Task: estimate the r2SCAN on HSE06 geometries result for the Sc–vacancy complex (Sc_Al–V_N) in wurtzite AlN (space group P63mc) (charge 0, spin 1/2, about Cs symmetry, nucleus: N with 4 Al at 1.89 to 1.92 Å, 3.58 Å from the atom with the most spin, mean of 2 alike) (remark: in a test radical the isotropic part was over 25% off the all-electron value).
Answer: ¹⁴N isotropic hyperfine coupling constant 5.93 MHz and dipolar hyperfine coupling T of ¹⁴N (A∥ = A_iso + 2T) 0.71 MHz

Task: estimate the DD-PBE0 on HSE06 geometries result for the Mn–N complex (Mn_Ga–N_i) in wurtzite GaN (charge +1, spin 2, about Cs symmetry, nucleus: N with 1 N at 1.27 Å, 1 Mn at 1.83 Å and 1 Ga at 1.89 Å, part of the defect, 1.83 Å from the atom with the most spin) (remark: a state with opposed spins is lower; not HSE06's ground state).
Answer: ¹⁴N isotropic hyperfine coupling constant 3.65 MHz, dipolar hyperfine coupling T of ¹⁴N (A∥ = A_iso + 2T) 5.79 MHz, ¹⁴N nuclear quadrupole coupling constant -1.51 MHz and spin density integrated over the atom's Voronoi cell 0.359 electrons

Q: What does r2SCAN on HSE06 geometries give for the C–C complex (C_B–C_N) in cubic BN (space group F-43m) (charge +1, spin 1/2, about Cs symmetry, nucleus: N with 4 B at 1.55 to 1.59 Å, 2.52 Å from the atom with the most spin, mean of 2 alike) (remark: in a test radical the isotropic part was over 25% off the all-electron value)?
A: The ¹⁴N isotropic hyperfine coupling constant is 5.83 MHz and the dipolar hyperfine coupling T of ¹⁴N (A∥ = A_iso + 2T) is 3.29 MHz.